Computed values

Crystal; Symmetry; Theory; Remark; Energy of mixing from AlP and InP in the P63/mmc structure [meV/atom]
ordered Al₀.₂₅In₀.₇₅P; Cmce; DFT-HSE06; doubtful: it includes the strain energy of another functional's geometry; 39.75